Simulation summary

orthorhombic Gd3BiO4I4 (#38) by r2SCAN+rVV10 → nearest neighbours (Gd–O) 2.27 Å, nearest neighbours (Bi–O) 2.30 Å, nearest neighbours (Gd–I) 3.33 Å
monoclinic Ba3SrPa2N6 (#12) by DFT-HSE06 → theoretical band gap 0.9 eV
orthorhombic Y5Sb4Se (#71) by r2SCAN+rVV10 → permittivity at 633 nm (ε1) 10, permittivity at 633 nm (ε2) 9.9
tetragonal Sr2PdGa3Sn4 (#115) by DFT-r2SCAN → resistivity times mean free path along worst axis 89.6 ×10⁻¹⁶ Ω m²
tetragonal La2H5 (#141) by DFT-r2SCAN → resistivity times mean free path along worst axis 50.4 ×10⁻¹⁶ Ω m²
tetragonal Pt5Ag2Zn (#139) by DFT-r2SCAN → width of hyperbolic range 0.00 eV, mean interband ε2 from 800 to 2500 nm 62
orthorhombic HoMoB4 (#55) by DFT-r2SCAN → volume 10 Å³/atom
ZnBiP14 (Pnma) by DFT-r2SCAN → theoretical band gap 0.0 eV
triclinic NaBrCl3 (#1) by r2SCAN+rVV10 shifted to the HSE06 gap → refractive index at 589 nm (at 33° from c) 1.61, refractive index at 589 nm (at 41° from b) 2.11, refractive index at 589 nm (at 53° from b) 2.35
orthorhombic TaMo3B2C2 (#38) by DFT-r2SCAN → states at the Fermi level per eV per atom of its element (Ta 5d) 0.30, states at the Fermi level per eV per atom of its element (Mo 4d) 0.47, states at the Fermi level per eV per atom of its element (B 2p) 0.049, states at the Fermi level per eV per atom of its element (C 2p) 0.069
rhombohedral Sc2CrRe3 (#166) by DFT-r2SCAN → states at the Fermi level per eV per atom of its element (Sc 3d) 0.47, states at the Fermi level per eV per atom of its element (Cr 3d) 0.46, states at the Fermi level per eV per atom of its element (Re 5d) 0.34
tetragonal Mg2AgIn (#139) by DFT-r2SCAN → plasma frequency 7.61 eV, rms Fermi velocity 12.1 ×10⁵ m/s, resistivity times mean free path 10.8 ×10⁻¹⁶ Ω m², lowest plasma frequency 7.41 eV, highest plasma frequency 7.71 eV, resistivity times mean free path along best axis 10.5 ×10⁻¹⁶ Ω m²
RhSbP (P21/c) by GW (G0W0@r2SCAN) → quasiparticle weight at valence top 0.78, quasiparticle weight at conduction bottom 0.77
trigonal Cs2Sn2Ge2O7 (#164) by DFT-r2SCAN → electrons per atom (filled shells, Cs 5p) 5.9, band centre from the valence band top (filled shells, Cs 5p) -7.22 eV, electrons per atom (filled shells, Sn 5s) 1.5, band centre from the valence band top (filled shells, Sn 5s) -3.78 eV, electrons per atom (filled shells, Sn 5p) 1.3, band centre from the valence band top (filled shells, Sn 5p) -2.54 eV
Tl3InO6 (R-3) by DFT-r2SCAN → volume 14 Å³/atom
Na2AgP2O7 (C2/c) by DFT-r2SCAN → mean spins with what they induce (Ag) 1 μB
tetragonal La2Au3InAl4 (#115) by DFT-r2SCAN → colour CIELAB (L*) 77, colour CIELAB (a*) -3, colour CIELAB (b*) 1, colour CIELAB (C*) 3
C16H14ClNO (P21) by r2SCAN+rVV10 → electron effective mass 7.90 m_e
orthorhombic Ti3Ir2Pt (#65) by DFT-r2SCAN → shear modulus 89.4 GPa, Young's modulus 238 GPa, Poisson ratio 0.33, density 13.3 g/cm³, hydrostatic bulk modulus 233 GPa, universal anisotropy index 0.25
LiCrV2O7 (C2) by r2SCAN+U → mean Bader basin volume (Li) 3.6 Å³, mean Bader basin volume (Cr) 7.6 Å³, mean Bader basin volume (V) 7.3 Å³, mean Bader basin volume (O) 14.8 Å³
Y11Ir4In9 (Cmmm), 193Ir Mössbauer spectrum by DFT-r2SCAN → isomer shift against Ir metal (Ir) 1.57 mm/s
tetragonal Sc3MgNi2 (#123) by DFT-r2SCAN → shear modulus 39.9 GPa, Young's modulus 102 GPa, Poisson ratio 0.28, density 4.17 g/cm³, hydrostatic bulk modulus 73.6 GPa, universal anisotropy index 0.52
orthorhombic Y2Au3Al (#69) by DFT-r2SCAN → field gradient Vzz (Al) 5.05 ×10²¹ V/m², field gradient's asymmetry (Al) 0.07, quadrupole coupling size (Al) 17.9 MHz, highest NQR line (Al) 5.37 MHz
Sr2AuSi (Amm2) by DFT-r2SCAN → permittivity at 633 nm (ε1) 3.2, permittivity at 633 nm (ε2) 12
hexagonal HfZrGe (#189) by DFT-r2SCAN → permittivity at 633 nm (ε1) 3.1, permittivity at 633 nm (ε2) 31
hexagonal Mg2Cu3Al (#194) by DFT-r2SCAN → resistivity times mean free path along worst axis 17.1 ×10⁻¹⁶ Ω m²
tetragonal Fe2CoNi9 (#123) by DFT-r2SCAN (remark: metallic, and in good metals electrons carry most of the heat) → bulk over shear modulus 2.14, longitudinal sound speed 6.18 km/s, transverse sound speed 3.31 km/s, mean sound speed 3.70 km/s, Debye temperature 499 K, minimum lattice thermal conductivity 1.5 W/(m K)
β-NaVO(PO4) by r2SCAN+U → distance to the next valence band of its spin 0.00 eV
rhombohedral Y2MgCu16 (#160) by DFT-r2SCAN → states at the Fermi level 0.45 per eV per atom
tetragonal Zr2PtAl2 (#127) by DFT-r2SCAN → quadrupole coupling size (Al) 3.74 MHz, highest NQR line (Al) 1.12 MHz
CaNiGa5 (P4/mmm) by DFT-r2SCAN → states at the Fermi level 0.29 per eV per atom
monoclinic Cu2ZnGeTeS3 (#8) by DFT-r2SCAN → electron density of states mass 0.17 m_e, effective density of conduction states at 300 K 1.7e+18 per cm³, distance to the next conduction band 1.26 eV, hole mass 0.59 m_e, hole density of states mass 1.3 m_e, effective density of valence states at 300 K 3.7e+19 per cm³